DFT results

MgIr<sub>2</sub>Al<sub>2</sub> intermetallic (I4/mmm, #139)
functional: r2SCAN+rVV10, from the optical spectrum
plasma energy of the free electrons: 2.62 eV

SrS<sub>4</sub>O<sub>13</sub> (P1, #1), spin-restricted
functional: r2SCAN+rVV10
volume: 14.6 Å³ per atom